Calculated properties

formula, system, functional, magnetization M [Bohr magnetons per atom]
iron(II) iodide, "two-dimensional (2D) nanosheet, uniaxial strain of +1% parallel to the shortest primitive vector", DFT-PBEsol, 1.33